DFT results

Zr2NiSi [Pmmn] by vdW-DF2 (remark: doubtful: it includes the strain energy of another functional's geometry) => energy relative to the Pmma order -85.86 meV/atom